Calculated properties

Compound & System & Functional & Shortest bond from adsorbate Ta to surface O [Å] & Shortest bond from adsorbate F to surface Al [Å] & Largest change in Ta-F bond length on adsorption [Å] \\
\hline
TaF5 adsorbed on bare α-Al2O3(0001) & coverage 0.73 per nm², intact & r2SCAN+rVV10 & 2.09 & 1.77 & 0.324 \\